Relaxed structures from a DFT study of Y on W's site at the 1/2⟨111⟩ edge dislocation in W (Im-3m)

They can include metastable forms and reference structures, such as a clean host or a free molecule. Learned potentials proposed many of the starting structures, and made any amorphous part.

The defect in the dipole's cell (W608Y), relaxed in PBEsol with the first 428 atoms held:
609
Lattice="39.8148 0 0 0.4843 31.2347 -2.5757 0 0 7.7272" pbc="T T T"
W 0.711 15.689 -1.291
W 3.355 15.82 -1.294
W 6.01 15.929 -1.294
W 14.012 15.882 -1.284
W 8.679 15.984 -1.291
W 11.351 15.967 -1.287
W 27.293 19.743 -1.307
W 29.903 19.706 -1.28
W 32.508 19.807 -1.268
W 24.691 19.888 -1.308
W 22.074 20.048 -1.298
W 35.114 19.969 -1.275
W 37.748 20.111 -1.284
W 0.592 20.234 -1.29
W 19.429 20.182 -1.291
W 3.272 20.339 -1.292
W 16.762 20.297 -1.286
W 5.967 20.417 -1.292
W 11.377 20.444 -1.288
W 14.076 20.389 -1.286
W 8.672 20.455 -1.29
W 28.317 24.322 -1.302
W 25.301 24.433 -1.316
W 34.634 24.493 -1.264
W 22.467 24.559 -1.307
W 37.432 24.606 -1.277
W 0.388 24.712 -1.285
W 19.688 24.675 -1.297
W 3.152 24.807 -1.289
W 16.925 24.777 -1.291
W 5.909 24.88 -1.291
W 8.663 24.918 -1.29
W 11.415 24.911 -1.289
W 14.168 24.861 -1.289
W 28.538 28.661 -1.29
W 31.413 28.692 -1.287
W 25.661 28.755 -1.287
W 34.294 28.822 -1.287
W 22.781 28.905 -1.29
W 19.92 29.047 -1.291
W 37.164 28.962 -1.287
W 40.011 29.091 -1.287
W 3.028 29.21 -1.289
W 17.08 29.177 -1.29
W 5.849 29.31 -1.29
W 14.257 29.289 -1.29
W 8.653 29.368 -1.291
W 11.45 29.361 -1.29
W 31.744 24.36 -1.244
W 5.374 9.097 -0.057
W 7.901 9.272 -0.063
W 26.541 22.045 -0.076
W 0.574 0.068 -0.001
W 17.627 0.074 -0.002
W 3.426 0.197 -0.001
W 14.772 0.211 -0.003
W 6.273 0.311 -0.003
W 11.928 0.324 0
W 9.102 0.365 -0.002
W 34.573 4.195 0
W 37.372 4.295 -0.003
W 0.37 4.408 -0.006
W 3.21 4.536 -0.01
W 6.105 4.687 -0.01
W 12.079 4.715 -0.001
W 9.093 4.819 0
W 37.193 8.722 -0.002
W 39.901 8.827 -0.008
W 2.76 8.949 -0.023
W 10.375 9.293 0.041
W 37.052 13.234 0.002
W 39.701 13.363 0
W 2.523 13.502 -0.004
W 5.157 13.643 -0.005
W 7.801 13.742 -0.004
W 13.098 13.666 0.002
W 10.452 13.753 0
W 31.679 17.526 0.002
W 34.318 17.644 0.003
W 36.952 17.787 0.001
W 18.472 17.949 0.001
W 39.592 17.923 -0.003
W 2.43 18.047 -0.005
W 5.097 18.148 -0.005
W 15.82 18.071 0.002
W 7.779 18.21 -0.003
W 10.468 18.217 0
W 13.151 18.166 0.002
W 29.042 21.943 -0.008
W 23.981 22.227 -0.038
W 34.084 22.199 0.041
W 36.724 22.337 0.015
W 21.334 22.366 -0.014
W 18.644 22.481 -0.005
W 39.41 22.452 0.003
W 2.308 22.552 -0.002
W 5.031 22.632 -0.004
W 15.933 22.578 -0.001
W 7.758 22.681 -0.003
W 10.486 22.687 -0.001
W 13.212 22.651 0
W 27.516 26.477 0.012
W 30.499 26.459 -0.01
W 24.566 26.638 -0.007
W 33.462 26.607 0.008
W 21.699 26.785 -0.009
W 36.336 26.751 0.008
W 18.875 26.91 -0.005
W 39.164 26.873 0.003
W 2.158 26.983 0
W 16.072 27.02 -0.002
W 4.952 27.076 -0.002
W 7.733 27.134 -0.003
W 10.508 27.145 -0.002
W 13.285 27.104 -0.001
W 33.269 30.965 0
W 36.119 31.087 -0.002
W 38.972 31.217 -0.001
W 12.895 9.13 0.063
W 31.534 22.019 0.076
W 7.845 6.914 1.249
W 33.685 1.962 1.288
W 36.509 2.071 1.286
W 39.346 2.193 1.285
W 2.385 2.325 1.284
W 13.895 2.44 1.286
W 5.261 2.468 1.286
W 8.141 2.579 1.282
W 11.014 2.568 1.288
W 36.365 6.465 1.286
W 39.13 6.564 1.281
W 2.091 6.674 1.271
W 4.908 6.789 1.259
W 11.331 6.902 1.325
W 36.219 10.936 1.29
W 38.894 11.047 1.287
W 1.731 11.175 1.279
W 4.355 11.326 1.27
W 6.958 11.479 1.267
W 9.565 11.543 1.288
W 12.173 11.461 1.306
W 33.473 15.345 1.292
W 36.124 15.464 1.291
W 38.766 15.598 1.287
W 1.592 15.734 1.284
W 14.896 15.844 1.292
W 4.239 15.86 1.281
W 12.24 15.945 1.29
W 6.899 15.955 1.283
W 9.57 15.986 1.287
W 28.16 19.714 1.275
W 30.771 19.728 1.302
W 25.556 19.831 1.266
W 33.374 19.86 1.307
W 22.949 19.998 1.275
W 35.988 20.02 1.298
W 20.313 20.139 1.283
W 38.631 20.154 1.289
W 1.483 20.271 1.284
W 17.653 20.261 1.288
W 4.169 20.369 1.283
W 6.868 20.435 1.285
W 12.278 20.431 1.289
W 14.973 20.361 1.29
W 9.574 20.457 1.287
W 29.625 24.324 1.299
W 26.275 24.381 1.25
W 32.724 24.407 1.321
W 23.402 24.52 1.266
W 35.573 24.531 1.308
W 20.612 24.637 1.277
W 38.357 24.643 1.295
W 1.309 24.746 1.289
W 17.845 24.745 1.283
W 4.072 24.835 1.286
W 15.086 24.836 1.286
W 6.828 24.898 1.285
W 9.58 24.921 1.286
W 12.332 24.899 1.287
W 26.622 28.713 1.289
W 29.496 28.659 1.29
W 32.372 28.73 1.287
W 23.739 28.855 1.287
W 35.253 28.87 1.289
W 20.871 29.001 1.285
W 38.115 29.006 1.289
W 1.141 29.131 1.288
W 18.025 29.135 1.285
W 3.97 29.246 1.286
W 6.786 29.336 1.285
W 12.383 29.343 1.285
W 15.196 29.255 1.286
W 9.586 29.374 1.285
W 3.644 8.994 2.544
W 6.228 9.16 2.504
W 8.746 9.3 2.54
W 27.375 21.99 2.507
W 24.843 22.174 2.525
W 1.525 0.112 2.575
W 4.377 0.238 2.574
W 15.724 0.166 2.573
W 7.218 0.338 2.571
W 12.874 0.291 2.574
W 10.042 0.362 2.574
W 35.505 4.226 2.575
W 38.308 4.331 2.572
W 1.313 4.449 2.568
W 4.167 4.583 2.566
W 7.089 4.737 2.574
W 13.058 4.661 2.581
W 10.076 4.81 2.566
W 38.098 8.755 2.572
W 0.982 8.865 2.564
W 11.222 9.255 2.642
W 35.28 13.158 2.579
W 37.936 13.276 2.577
W 0.766 13.408 2.574
W 3.401 13.55 2.571
W 13.976 13.623 2.578
W 6.037 13.683 2.571
W 11.336 13.732 2.577
W 8.685 13.758 2.573
W 32.56 17.559 2.578
W 35.196 17.692 2.578
W 37.831 17.834 2.575
W 0.66 17.966 2.572
W 16.705 18.033 2.577
W 3.317 18.084 2.57
W 14.043 18.138 2.578
W 5.99 18.174 2.571
W 8.675 18.219 2.573
W 11.364 18.205 2.576
W 29.852 21.943 2.608
W 32.369 22.081 2.645
W 34.953 22.248 2.605
W 22.222 22.323 2.556
W 19.544 22.444 2.569
W 37.614 22.377 2.585
W 0.498 22.487 2.577
W 16.838 22.548 2.574
W 3.215 22.581 2.572
W 14.12 22.63 2.576
W 5.939 22.653 2.572
W 8.667 22.688 2.573
W 11.395 22.68 2.575
W 28.518 26.434 2.583
W 31.505 26.505 2.575
W 25.536 26.583 2.568
W 22.649 26.739 2.566
W 34.427 26.659 2.583
W 37.282 26.793 2.581
W 19.814 26.871 2.57
W 40.102 26.911 2.577
W 3.09 27.016 2.574
W 17.005 26.986 2.572
W 5.88 27.1 2.573
W 8.658 27.144 2.573
W 11.433 27.137 2.574
W 14.212 27.08 2.574
W 31.377 30.904 2.578
W 34.218 31.004 2.575
W 37.07 31.13 2.574
W 3.022 6.712 3.841
W 5.87 6.835 3.829
W 5.223 11.382 3.842
W 7.826 11.514 3.846
W 26.424 19.783 3.842
W 23.821 19.945 3.847
W 27.263 24.342 3.824
W 24.346 24.479 3.839
W 21.538 24.598 3.849
W 34.625 1.996 3.863
W 37.454 2.111 3.861
W 0.48 2.236 3.86
W 3.342 2.372 3.86
W 14.856 2.39 3.862
W 6.223 2.512 3.862
W 11.973 2.532 3.86
W 9.099 2.584 3.859
W 37.286 6.497 3.86
W 0.238 6.599 3.854
W 8.96 6.919 3.85
W 12.319 6.864 3.899
W 37.113 10.971 3.865
W 39.78 11.088 3.86
W 2.609 11.222 3.852
W 13.041 11.413 3.883
W 10.437 11.53 3.874
W 34.358 15.382 3.868
W 37.005 15.508 3.865
W 39.646 15.643 3.862
W 2.473 15.778 3.858
W 15.778 15.802 3.867
W 5.124 15.897 3.857
W 13.127 15.916 3.867
W 7.788 15.974 3.86
W 10.46 15.981 3.864
W 29.031 19.7 3.86
W 31.639 19.763 3.882
W 34.242 19.916 3.879
W 21.195 20.095 3.856
W 36.866 20.067 3.87
W 18.542 20.222 3.863
W 39.518 20.195 3.863
W 2.377 20.306 3.859
W 15.868 20.331 3.865
W 5.068 20.395 3.859
W 7.77 20.447 3.861
W 13.178 20.412 3.865
W 10.476 20.453 3.863
W 30.748 24.329 3.899
W 33.686 24.453 3.89
W 36.505 24.568 3.879
W 18.767 24.71 3.857
W 39.28 24.678 3.868
W 2.231 24.778 3.863
W 16.005 24.808 3.861
W 4.99 24.859 3.861
W 7.746 24.911 3.861
W 10.498 24.919 3.862
W 13.25 24.882 3.862
W 27.58 28.676 3.862
W 30.454 28.664 3.868
W 24.7 28.804 3.863
W 33.333 28.774 3.864
W 36.209 28.917 3.865
W 21.824 28.954 3.861
W 39.063 29.049 3.864
W 18.971 29.092 3.86
W 2.086 29.171 3.863
W 16.137 29.217 3.861
W 4.91 29.28 3.861
W 13.319 29.319 3.861
W 7.72 29.356 3.861
W 10.518 29.371 3.861
W 16.676 0.12 5.149
W 5.325 0.277 5.149
W 13.822 0.253 5.149
W 8.161 0.356 5.148
W 36.438 4.259 5.149
W 39.246 4.369 5.146
W 2.259 4.491 5.142
W 5.133 4.634 5.141
W 11.078 4.768 5.137
W 39.001 8.79 5.146
W 1.873 8.905 5.135
W 4.513 9.043 5.108
W 7.064 9.223 5.073
W 1.645 13.455 5.149
W 4.278 13.598 5.146
W 6.918 13.717 5.147
W 38.711 17.879 5.149
W 1.544 18.008 5.147
W 4.206 18.118 5.146
W 6.884 18.195 5.147
W 28.222 21.951 5.107
W 25.703 22.115 5.086
W 23.107 22.277 5.124
W 20.442 22.406 5.141
W 17.742 22.515 5.148
W 4.122 22.608 5.147
W 6.848 22.669 5.148
W 29.501 26.424 5.149
W 23.604 26.691 5.143
W 20.755 26.829 5.144
W 17.939 26.949 5.147
W 6.806 27.119 5.148
W 9.583 27.148 5.149
W 15.141 27.052 5.149
W 39.438 0.025 5.15
W 2.475 0.155 5.151
W 10.984 0.347 5.151
W 14.028 4.606 5.156
W 8.095 4.783 5.159
W 36.287 8.69 5.151
W 12.057 9.2 5.225
W 9.556 9.3 5.156
W 36.167 13.195 5.154
W 38.819 13.319 5.152
W 12.218 13.703 5.154
W 9.568 13.762 5.15
W 33.439 17.599 5.154
W 36.074 17.739 5.153
W 17.589 17.992 5.153
W 14.932 18.106 5.154
W 9.572 18.221 5.15
W 12.259 18.189 5.153
W 30.696 21.97 5.212
W 33.223 22.145 5.207
W 35.836 22.293 5.172
W 38.511 22.415 5.157
W 1.403 22.52 5.151
W 15.027 22.606 5.151
W 9.577 22.69 5.15
W 12.304 22.668 5.151
W 26.515 26.529 5.15
W 32.489 26.555 5.159
W 35.384 26.706 5.16
W 38.225 26.834 5.155
W 1.223 26.947 5.152
W 4.022 27.047 5.15
W 12.358 27.123 5.15
W 32.322 30.931 5.152
W 35.168 31.045 5.15
W 38.021 31.173 5.15
W 35.567 2.032 6.438
W 38.399 2.151 6.436
W 1.431 2.28 6.436
W 4.301 2.42 6.437
W 12.933 2.49 6.436
W 7.182 2.55 6.436
W 10.057 2.582 6.439
W 35.444 6.435 6.438
W 38.208 6.53 6.435
W 1.163 6.636 6.426
W 3.961 6.749 6.413
W 6.849 6.882 6.393
W 35.324 10.903 6.442
W 38.005 11.008 6.439
W 0.849 11.131 6.433
W 3.483 11.273 6.424
W 6.089 11.435 6.417
W 8.694 11.537 6.429
W 35.241 15.422 6.443
W 37.886 15.553 6.44
W 13.293 6.811 6.466
W 10.273 6.922 6.451
W 11.304 11.501 6.455
W 16.658 15.76 -1.285
W 23.541 8.638 -0.051
W 26.241 4.116 0.002
W 29.019 4.09 0.001
W 31.793 4.121 0.001
W 23.447 4.178 -0.005
W 20.647 4.285 -0.003
W 17.832 4.411 0.004
W 14.989 4.553 0.006
W 26.308 8.574 -0.026
W 29.033 8.553 -0.012
W 31.752 8.574 0.003
W 34.477 8.635 0.001
W 20.838 8.729 0.002
W 18.148 8.839 0.01
W 15.487 8.968 0.025
W 29.029 13.027 0.002
W 31.716 13.05 0.002
W 26.339 13.06 0
W 34.391 13.125 0.003
W 23.657 13.154 -0.01
W 21.001 13.264 -0.009
W 18.359 13.389 -0.002
W 15.73 13.528 0.002
W 26.379 17.543 -0.005
W 29.03 17.485 0
W 23.743 17.671 -0.005
W 21.111 17.816 -0.002
W 27.612 30.893 -0.002
W 30.435 30.885 0.002
W 24.773 30.989 0
W 21.918 31.121 0.001
W 25.277 1.92 1.289
W 28.08 1.868 1.287
W 30.878 1.884 1.288
W 22.455 2.021 1.288
W 19.617 2.147 1.289
W 16.767 2.288 1.288
W 25.371 6.304 1.257
W 28.112 6.318 1.284
W 30.856 6.33 1.288
W 22.571 6.415 1.28
W 33.608 6.383 1.288
W 19.811 6.522 1.289
W 17.053 6.646 1.302
W 14.245 6.764 1.31
W 28.13 10.796 1.283
W 30.83 10.798 1.288
W 33.531 10.849 1.29
W 22.714 10.935 1.276
W 25.435 10.886 1.255
W 20.042 11.035 1.284
W 17.397 11.149 1.295
W 14.773 11.301 1.302
W 25.47 15.334 1.282
W 28.137 15.266 1.285
W 30.81 15.272 1.289
W 22.816 15.45 1.282
W 20.174 15.582 1.286
W 17.537 15.715 1.29
W 18.579 0.026 2.574
W 24.384 4.148 2.575
W 27.175 4.092 2.58
W 29.943 4.094 2.577
W 32.719 4.142 2.576
W 21.578 4.245 2.572
W 18.775 4.369 2.579
W 15.942 4.504 2.583
Y 24.477 8.608 2.573
W 27.27 8.562 2.575
W 29.932 8.555 2.574
W 32.664 8.591 2.576
W 21.691 8.698 2.575
W 35.382 8.661 2.577
W 19.048 8.8 2.583
W 16.367 8.922 2.594
W 13.752 9.071 2.625
W 29.925 13.028 2.577
W 24.553 13.123 2.571
W 27.24 13.052 2.578
W 32.609 13.07 2.578
W 21.883 13.228 2.566
W 19.239 13.344 2.573
W 16.605 13.48 2.577
W 27.262 17.514 2.572
W 29.913 17.486 2.577
W 24.62 17.624 2.571
W 21.988 17.768 2.573
W 19.352 17.906 2.576
W 25.721 30.949 2.575
W 28.554 30.878 2.577
W 22.871 31.075 2.577
W 20.013 31.213 2.575
W 26.215 1.894 3.864
W 29.015 1.863 3.864
W 31.812 1.904 3.864
W 23.399 1.985 3.863
W 20.568 2.106 3.866
W 17.721 2.241 3.865
W 26.284 6.322 3.871
W 29.032 6.31 3.867
W 31.773 6.345 3.863
W 23.485 6.352 3.894
W 34.527 6.407 3.863
W 20.736 6.493 3.87
W 17.978 6.605 3.873
W 15.189 6.724 3.884
W 26.333 10.834 3.868
W 29.035 10.799 3.866
W 31.732 10.808 3.863
W 23.606 10.939 3.886
W 34.429 10.875 3.866
W 20.933 10.991 3.864
W 18.279 11.107 3.867
W 15.645 11.247 3.875
W 26.359 15.306 3.86
W 29.031 15.262 3.862
W 31.7 15.29 3.867
W 23.701 15.406 3.857
W 21.056 15.534 3.861
W 18.417 15.67 3.864
W 22.52 4.219 5.149
W 28.127 8.555 5.149
W 22.776 13.177 5.143
W 20.12 13.3 5.146
W 28.145 17.493 5.149
W 25.499 17.582 5.147
W 22.866 17.719 5.147
W 26.667 30.917 5.15
W 25.319 4.125 5.156
W 28.096 4.087 5.156
W 30.869 4.104 5.153
W 33.645 4.166 5.151
W 19.712 4.329 5.152
W 16.891 4.457 5.158
W 25.414 8.59 5.197
W 30.845 8.563 5.15
W 33.568 8.611 5.154
W 22.648 8.666 5.173
W 19.938 8.764 5.165
W 17.258 8.878 5.162
W 14.613 9.017 5.189
W 28.134 13.037 5.155
W 30.822 13.037 5.154
W 25.452 13.093 5.153
W 33.501 13.095 5.154
W 17.483 13.433 5.151
W 14.853 13.577 5.154
W 30.797 17.502 5.153
W 20.231 17.863 5.15
W 29.496 30.874 5.152
W 23.823 31.03 5.153
W 20.966 31.167 5.151
W 27.15 1.873 6.439
W 29.946 1.871 6.441
W 32.749 1.931 6.44
W 24.338 1.952 6.44
W 21.51 2.059 6.44
W 18.67 2.194 6.44
W 15.811 2.338 6.439
W 27.201 6.319 6.434
W 29.942 6.321 6.438
W 24.429 6.368 6.439
W 32.691 6.362 6.44
W 21.651 6.454 6.445
W 18.898 6.567 6.447
W 27.235 10.811 6.433
W 29.932 10.792 6.438
W 32.632 10.826 6.441
W 24.52 10.868 6.435
W 21.819 10.961 6.44
W 19.16 11.066 6.442
W 16.519 11.197 6.448
W 27.249 15.286 6.436
W 29.92 15.263 6.441
W 32.588 15.315 6.443
W 24.584 15.366 6.433
W 21.934 15.494 6.434
W 19.296 15.626 6.438
W 16.124 6.685 6.456
W 13.905 11.357 6.458
